At the r²SCAN+rVV10 level, GaS2 [#14] shows a cell volume per atom of 23.4 Å³/atom.